First-principles data

DFT (LDA) run on diplatinum silicide (Pt₂Si) (P6₃/mmc, No. 194) (remark: doubtful: it includes the strain energy of another functional's geometry) finished: formation energy = -0.45 eV/atom; vs expt.: Pt2Si (I4/mmm): formation enthalpy = -213 kJ/mol (298 K)
DFT (PBEsol) run on Sr₂GaVN₄ (P4mm, No. 99) finished: unit cell dimension a = 3.804 Å, lattice constant c = 7.585 Å, calculated density = 5.325 g/cm3, mean distance to the closest neighbouring atom = 2.028 Å
PET-OMat-S (machine-learned potential) run on NbTa₅IrPt (Pmm2, No. 25) finished: minimum optical phonon frequency ω_min at the Γ point (imaginary modes negative) = 82.35 1/cm
DFT (r2SCAN) run on LaYGeI₂, 2D sheet, strained -1.5% along both in-plane axes (remark: doubtful) finished: CBM depth below vacuum = 4.50 eV
vdW-DF run on PbZnSeTe (R3m, No. 160) finished: formation energy = -0.42 eV/atom
PET-OMat-S (machine-learned potential) run on HfSiC2 (Pm) finished: Hill shear modulus = 47.01 GPa, Hill-averaged Young's modulus = 127.6 GPa, Poisson's ratio from the Hill-averaged bulk and shear moduli = 0.357, longitudinal sound speed in the polycrystalline material = 5.261 km s⁻¹, polycrystalline transverse sound velocity = 2.479 km s⁻¹, Debye temperature (elastic) = 357.8 K
DFT (PBE) run on PbZnS₂ (R-3m, No. 166) (remark: without LO-TO splitting) finished: maximum zone-center phonon frequency (no LO-TO splitting) = 258 1/cm
MACE-MPA-0+D3(BJ) (machine-learned potential) run on antiperovskite Ca3SnO (Pm-3m), -0.75% biaxial strain in the (001) plane finished: strain energy = 0.925 meV per atom, avg. in-plane stress (+ = tension) = -0.893 GPa
CHGNet 0.3.0 (machine-learned potential) run on IrCoAl2 (P4/mmm), +2.4% uniaxial strain along [100] finished: volume = 12.8 Å3/atom
PET-OMAD-S (machine-learned potential) run on Li₄SrSe₂I₂ (P4/mmm, No. 123) (remark: without LO-TO splitting) finished: maximum zone-center phonon frequency (no LO-TO splitting) = 409 1/cm
hybrid DFT (HSE06) run on Cu2InGaO4 (P-3m1), +2.4% uniaxial strain along [1-100], other dimensions held finished: theoretical energy gap = 1.78 eV
PBE+D3 run on Sn₃GeO₈ (P2/m, No. 10) finished: electron band mass = 0.28 m_0
SevenNet-0 (machine-learned potential) run on TaNbN₂ (P-62m, No. 189) finished: volume = 11.0 Å3/atom
PET-OMat-S (machine-learned potential) run on Cu₃TaAs₂I₂ (Cm, No. 8) finished: Hill shear modulus = 12.84 GPa, Hill-averaged Young's modulus = 32.71 GPa, ω_max(Γ) of the simulation cell = 284.4 1/cm, energy relative to the Cmm2 ordering = 53.03 meV per atom, Poisson's ratio from the Hill-averaged bulk and shear moduli = 0.274, longitudinal sound speed in the polycrystalline material = 2.550 km s⁻¹
SevenNet-l3i5 (machine-learned potential) run on GeSi₂ (C2/m, No. 12), -3% uniaxial deformation along [100] finished: volume = 21.1 Å3/atom
DFT (PBEsol) run on Ti₂Nb₂MoN₅ (Cm, No. 8), +3.6% (001) biaxial strain finished: volume = 10.3 Å3/atom